Calculated properties

TiN(111)–orthorhombic Hf0.5Zr0.5O2–TiN(111) sandwich structure with its oxygen content raised by 5.6 atoms/nm², Ti atom (bonded to 3 O at 2.04 to 2.20 Å and 3 N at 2.07 to 2.14 Å; bonded to the added O; in the electrode's outer plane that the polarization points away from) at interstitial O (1.5 Å into the orthorhombic Hf0.5Zr0.5O2 from the electrode's outer plane that the polarization points away from) in a stack
functional: PBEsol ΔSCF on r2SCAN geometries
remark: atoms' shifts narrowly missed their lab check; one small model of the interface; the oxide has a head-to-head domain wall; includes a wider rearrangement of the stack; atoms move off their sites
Ti 2p3/2 CEBE (zero at E_F, scale calibrated to one measured line): 455.67 eV
Ti 2p XPS peak shift on the binding-energy scale, measured from the mean position inside the defect-free electrode: 0.07 eV
initial-state Ti 2p CLS vs. the mean electrode-interior line without the defect: 0.29 eV
ΔE_B(Ti 2p), final-state component, with zero at the mean line inside the electrode of the defect-free stack: -0.22 eV

corundum (aluminium oxide), Si–Ca defect pair (Si_Al–Ca_Al), charge -1, spin 1/2, about C1 symmetry, nucleus: O with 3 Al at 1.79 to 1.93 Å, 2.29 Å from the atom with the most spin
functional: r2SCAN on HSE06 geometries
remark: this charge is never the stable one; in a test radical the isotropic part was over 25% off the all-electron value
isotropic hyperfine parameter a for ¹⁷O: -134 MHz
¹⁷O dipolar hyperfine coupling T (A∥ = a_iso + 2T): -15.2 MHz

perovskite cell of 8 BaTiO3 units with co-substitution of 4 Ba by La and 4 Ti by Sc, one quasi-random supercell, σ = 0, SG Cc, pseudocubic setting a ≤ b ≤ c, one domain, 0 K, clamped (constant strain)
functional: GGA-PBEsol
remark: the same calculation in r2SCAN+rVV10 missed its lab check; the cell is polar, so this may be a frozen ferroelectric's response
average total (electronic + ionic) dielectric constant: 53.3
static dielectric constant along a: 54.4
static permittivity ε_b: 54.4
static dielectric constant along c: 51.1

amorphous In-Zn-O with In:Zn = 2:1, O atom (bonded to 3 In and 1 Zn; 2.66 Å from the defect) at interstitial H (charge +1; as a hydroxyl; nearest metals Zn at 2.3 Å, In at 2.6 Å, In at 2.7 Å, In at 2.7 Å and In at 2.8 Å)
functional: HSE06 on r2SCAN geometries
remark: such values missed their lab check; a learned potential made the glass; the structure isn't a minimum in HSE06
oxygen-17 quadrupolar coupling C_Q: 2.05 MHz

N diffusion along the coincidence interface of Mo(110) with bcc Ta(110), heterointerface cell of 9:8 surface cells at 19.5°, Ta lattice strained to fit by 1.1% and 1.1%
functional: GGA-PBEsol
remark: the same calculation in r2SCAN missed its lab check; an idealized interface; metastable, as the host can rebuild around the defect; the defect probably lies lower away from the interface; an atom of the conductor has entered the other material
Q ∥ [-111] (incl. any defect formation): 1.35 eV
Q ∥ [1-12] (incl. any defect formation): 1.38 eV
minimum activation energy over directions, referenced to bulk diffusion: 0.55 eV
minimum Q_gb plus segregation energy, relative to lattice diffusion: -1.34 eV

diamond cubic Si (space group Fd-3m), Zn on Si's site next to interstitial Co, net spin 1 μB at charge 0 and 2 μB at charge -1
functional: HISS
remark: the spin is unsure; such values missed their lab check
photoluminescence linewidth at 0 K for recombination of a conduction-band electron with the defect in charge state 0: 0.15 eV
0 K emission peak width (FWHM) for capture of a VBM hole by the -1 charge state: 0.13 eV

adsorbate-free MgO(100), ordered monolayer of the alcohol C10H5F17O (R-OH → RO* + H*, R = 1H,1H,2H,2H-perfluorodecyl, H* on a surface anion), 3.25 molecules/nm², 2 per cell
functional: r2SCAN+rVV10 on rev-vdW-DF2 geometries
remark: this kind of calculation missed its lab check; such changes were mostly too negative; protons moved, so the layer isn't quite the equation's product
ΔΦ (vacuum level shift, no band bending): 1.04 eV

α-cristobalite SiO2(101) with a single-silanol density of 4.9 nm⁻², band of the O-H stretch of weakly hydrogen-bonded OH bonded to Si (the highest in wavenumber of 3 such; 2 modes per cell) at the reacting site after the step Zr-O-H* + HfCl4 → Zr-O-HfCl3* + HCl (earlier: ZrCl4 binds at O-H and loses Cl as HCl, then H2O replaces the grafted group's Cl with OH, releasing HCl (three times)), 1.6 nm² per periodic cell
functional: rev-vdW-DF2
remark: not checked against measurements; the product may have lower forms
per-cell infrared absorption intensity for light polarized normal to the surface: 22 km/mol

the aqueous cleavage of the Si-Si bond of SiH3-SiH3 (a cluster model of silicon) by F⁻, 2 further explicit waters, etchant at 1 mol/L, associative path
functional: r2SCAN-D4/SMD//B3LYP-D4
remark: this method missed its lab check; the change with temperature is unreliable; rough, as its top isn't a saddle
log10 of the per-bond transition state theory rate in s⁻¹ at 80 °C in 1 M etchant: 0.0

Nb2N (space group P-31m), F trapped at a vacancy of N, the lowest of the inequivalent N sites, F next to 6 Nb, including the vacancy's formation, F taken from HF with release of H2, removed N referred to the pure element
functional: PBEsol on rescaled r2SCAN geometries
remark: not checked against measurements
energy of solution ΔE_sol (ZPE not included): 5.14 eV
dissolution energy with r2SCAN zero-point correction: 5.07 eV

the reaction Ni(CO)4* → Ni(CO)3* + CO* on Si-terminated NiSi2(111) precovered with 5.2 CO per nm², 1.15 nm² cell
functional: rev-vdW-DF2
remark: the surface itself rearranges
r(Ni···C) of the scissile bond in the transition structure: 2.33 Å
ν_imag of the transition state (magnitude, slab frozen): 118 cm^-1
net QTAIM charge on the adsorbate in the transition state: -1.00 e
zero-point vibrational energy correction to the forward reaction barrier: -0.05 eV

β-Ga2O3 (space group C2/m), Ca on Ga's site next to Ti on Ga's site, charge +1, spin 1/2, on the Ga site with 6 O at a mean 2.00 Å and the Ga site with 6 O at a mean 2.00 Å, about C1 symmetry, nucleus: O with 2 Ga at 1.91 to 2.07 Å and 1 Ca at 2.30 Å, with the most spin
functional: HSE
¹⁷O HFC principal value A_ii (lowest in magnitude): 69.2 MHz
oxygen-17 hyperfine interaction tensor eigenvalue with the middle absolute value: 72.2 MHz
¹⁷O A-tensor eigenvalue of largest magnitude: -307 MHz
core spin-polarisation contribution to A_iso(¹⁷O): 107 MHz

AlN(10-10), with one NH2 on each top Al and one H on each top N, Al atom (in CH6AlN2; bonded to N and C, and to 2 N of the surface) of the adsorbed product of the step N-AlMe2* + N2H4 → N-AlMe(NHNH2)* + CH4 (earlier: AlMe3 monomer binds at N-H and loses Me as CH4), coverage 1.08 per nm²
functional: PBEsol ΔSCF on r2SCAN+rVV10 geometries
remark: its lab check passed, but had no case like this; the product may have lower forms
ΔE_B(Al 2p3/2) relative to the substrate line: -0.09 eV

amorphous oxide with a metal composition of In:Ga:Zn = 1:3:6, Ga atom (bonded to 4 O at 1.83 to 1.93 Å), defect-free, melt-quenched sample 7
functional: r²SCAN
remark: such values missed their lab check; a learned potential made the glass
⁷¹Ga QCC (C_Q): 17.0 MHz
electric-field-gradient (EFG) asymmetry η: 0.37

monoclinic hafnium dioxide (space group P2_1/c), W in an interstitial position, charge 0, atom: O with 3 Hf at 2.13 to 2.17 Å and 1 W at 2.17 Å, 2.2 Å from the defect
functional: r2SCAN ΔSCF
remark: such values missed their lab check; the ground state's spin is unsure
oxygen 1s core-electron binding energy minus its value at the same site in the defect-free lattice: 0.49 eV
O 1s core-level binding energy shift relative to the average over O sites in the perfect crystal: 0.25 eV
initial-state O 1s binding-energy shift with respect to the corresponding site in the pristine crystal: 0.69 eV
screening contribution to the O 1s binding-energy shift with respect to the corresponding site in the pristine crystal: -0.20 eV

reaction H2* → 2 H* on Si-terminated Mo3Si(110) precovered with 17.7 H per nm², slab cell with a surface area of 1.35 nm²
functional: RPBE//rev-vdW-DF2
remark: the layer rearranges into a higher form than its reference, and a lower one may exist; an adsorbed state may be short-lived; the search may have missed a lower arrangement of the layer
reverse activation barrier from the separately adsorbed products: 0.33 eV

interstitial O near the interface of amorphous HfO2 on monolayer MoS2, 0.2 Å into the monolayer MoS2 from interface 2, bonded to 1 Hf + 1 S at charge 0, bonded to 1 H + 2 Hf at charge -2
functional: HSE06+D3(BJ)
remark: one site in one model; the defect moves or rebonds away from this site; its depth differs with its charge; this method missed its lab check
spacing of the (q/q−1) and (q+1/q) charge transition levels, U_eff = ε(q/q−1) − ε(q+1/q), at q = -1: -0.36 eV

amorphous Ga-Zn-O with Ga:Zn = 2:1, O atom (neighbours Ga at 1.84 Å (which has 4 O), Ga at 1.88 Å (4 O), Ga at 1.92 Å (5 O); 1.85 Å from the defect) at an O vacancy (charge +2; the missing O was bonded to 2 Ga and 1 Zn; nearest metals Ga at 1.9 Å, Ga at 2.2 Å, Zn at 2.5 Å, Ga at 3.4 Å and Ga at 3.5 Å)
functional: r2SCAN with half a core hole
remark: such values missed their lab check; a learned potential made the glass
O K-edge absorption onset shift relative to the same atom without the defect: 0.37 eV
O K-edge NEXAFS centroid shift referenced to the same atom without the defect: -0.06 eV

hafnium monocarbide (HfC) (space group Fm-3m), Os diffusing by the vacancy mechanism, Hf-site substitutional–vacancy pair, vacancy also on the Hf site
functional: r²SCAN
Q_B(Os, TS) from Bader charge analysis: 0.55 e
Os magnetic moment at the saddle point: 0 μ_B
relaxation volume at the saddle point: 0.6 Å³
shortest Os-C interatomic distance at the saddle point: 2.08 Å

Sn in the Σ5 (001) twist grain boundary of FCC Rh, A = 0.72 nm² per solute
functional: RPBE
remark: the same calculation in r2SCAN missed its lab check
solute binding energy at the most stable site relative to a substitutional site in bulk Rh, negative if bound: -0.52 eV

calcium difluoride (CaF2) (space group Fm-3m), interstitial Co (Co_i) diffusion, path: the lowest for long-range travel, charge +1
functional: GGA-PBEsol
remark: the supercell may bias an open shell's anisotropy; not checked against measurements
lowest principal value of the elastic dipole difference, saddle point minus orientation-averaged ground state (positive = expansive): 1.3 eV
middle principal value of the elastic dipole difference between the transition state and the orientational average of the ground state, positive for expansion: 8.2 eV
largest eigenvalue of ΔP_ij = P_ij(saddle) − ⟨P_ij(ground state)⟩ averaged over orientations (positive for lattice expansion): 13.3 eV

amorphous oxide with a metal composition of In:Ga:Zn = 2:3:1, Ga atom (neighbours O at 1.80, 1.85 and 1.93 Å; nearest metal In at 2.99 Å; 1.68 Å from the defect) with the most spin in its sphere at an O vacancy with one H 2.3 Å away (charge 0; as H on metal; the missing O was bonded to 2 In and 1 Ga; the metals nearest to the vacant site are Ga at 1.7 Å, In at 1.8 Å, In at 2.5 Å, Ga at 2.9 Å and Zn at 3.1 Å)
functional: r²SCAN
remark: not checked against measurements; a learned potential made the glass; this method's Ga and In couplings were 30 to 70% too small in two measured radicals; the isotropic part lacks core polarization; this form is never the stable one in HSE06
⁶⁹Ga Fermi-contact hyperfine constant: 894 MHz
gallium-69 principal hyperfine value of least magnitude: 850 MHz
principal ⁶⁹Ga hyperfine coupling constant of intermediate magnitude: 853 MHz
⁶⁹Ga hyperfine principal value (largest in magnitude): 980 MHz

InGaZnO4 (space group P2/m), W on In's site next to a vacancy of Zn, Ga and Zn ordered in rows, charge 0, spin 1/2, on the In site with 6 O at a mean 2.19 Å, about C1 symmetry, nucleus: Zn with 5 O at 1.96 to 2.18 Å, 3.19 Å from the atom with the most spin
functional: r2SCAN on HSE06 geometries
remark: sensitive to the k-mesh; rough, as it's sensitive to the k-mesh; the isotropic part lacks core polarization
isotropic part of the zinc-67 hyperfine coupling: 29.3 MHz
Zn-67 anisotropic HFCC A_dip (A∥ = A_iso + 2A_dip): 0.24 MHz

wurtzite AlN with Mg on 16.7% of the cation sites and Ti on 16.7% of the cation sites, (0001) film at -2% biaxial strain, one quasi-random Al32Mg8Ti8N48 cell, uniform polarization reversal through the layered hexagonal structure
functional: HSE06 on r2SCAN+rVV10 geometries
calculated band-gap energy (at the transition state): 1.52 eV

rhombohedral lanthanum aluminum oxide (space group R-3c), Pd dopant on a La site
functional: HSE
remark: less sure for a partly filled d or f shell; r2SCAN misplaces the host's 4f levels; the host's gap may be too narrow
charge-state transition level (+/0) referenced to the VBM: 0.81 eV
charge-state transition level (+/0) under the CBM: 4.67 eV
charge-state transition level (0/-) referenced to the VBM: 1.79 eV
charge-state transition level (0/-) under the CBM: 3.69 eV
charge-state transition level (-/2-) referenced to the VBM: 2.38 eV
charge-state transition level (-/2-) under the CBM: 3.10 eV

surface reaction CCHCHCHC(ads) → CCHCHCC(ads) + H(ads) on IrAl(110) (Al/Ir termination, Al precoverage 15.6 nm⁻²), slab cell with a surface area of 1.02 nm²
functional: r2SCAN+rVV10//rev-vdW-DF2
remark: the same calculation in rev-vdW-DF2 missed its lab check on clean surfaces' barriers; the surface itself rearranges
E_a from the adsorbed reactant: 2.11 eV
reverse activation barrier from the separately adsorbed products: 1.39 eV
change in apparent activation energy relative to the clean surface, both measured from the gas phase: 0.35 eV

amorphous In-Ga oxide (In:Ga = 1:1), In atom (bonded to 5 O; to 6 O without the defect; 2.42 Å from the defect) at an O vacancy (charge 0; the missing O was bonded to 3 In and 1 Ga; nearest metals Ga at 1.5 Å, In at 2.0 Å, In at 2.4 Å, In at 2.5 Å and Ga at 3.5 Å)
functional: r²SCAN
remark: not checked against measurements; a learned potential made the glass; with the core hole its sign may differ
ΔE_B(In 1s, initial state) with respect to the pristine-film In average: -0.16 eV
initial-state indium 1s core-electron binding energy minus that of the same atom without the defect: 0.24 eV

T-phase (P4mm) BaTiO3 (001) layer between two grounded Al (001) contacts, 17 cation planes thick, ending in BaO, fcc Al strained to fit the film, started as one domain, polarity named as it started
functional: r2SCAN+rVV10
remark: not checked against measurements
avg. out-of-plane polar cation–anion offset (bulk): 0.14 Å

β-trisilicon tetranitride, C dopant on a Si site, N↑ − N↓ equivalent to 0 μB at q = 0 and 1 μB at q = -1
functional: DD-r2SCAN
remark: one charge is never the lowest (negative U)
charge-state transition level (0/-) referenced to the VBM: 4.64 eV
charge-state transition level (0/-) under the CBM: 2.31 eV

cluster of 4 tungsten atoms on the bare La2O3(0001) surface, hexagonal polymorph, unreacted on the surface
functional: r2SCAN+rVV10
remark: this method missed its lab check
E(heaped or upright) − E(flat-lying): 0.78 eV

amorphous Ga-Zn oxide (Ga:Zn = 1:1), O atom (bonded to 2 Ga and 2 Zn at 1.89 to 2.14 Å), defect-free, quenched sample 7
functional: HSE06 on r2SCAN geometries
remark: such values missed their lab check; a learned potential made the glass
oxygen-17 quadrupolar coupling C_Q: -3.42 MHz

organosilicate glass (SiCOH) with 25% of its bridges as Si-CH2-Si (Si32C16O48H32 model), reaction Si-O + CH3OH → Si-OCH3 + H-O of one molecule with one Si-O bond, pre-reaction complex at one representative 1.62 Å Si–O bond, attacked Si coordinated by 3 O and 1 C, leaving O by 2 Si, Si–O–Si angle 143°
functional: r2SCAN+rVV10
remark: the glass is a bond-switching model
Bader effective charge of the Si being attacked: 3.16 e
atoms-in-molecules (AIM) net charge of the leaving oxygen: -1.64 e
Bader charge of the molecule-derived O: -1.18 e
net atomic charge of the transferred H from Bader analysis: 0.63 e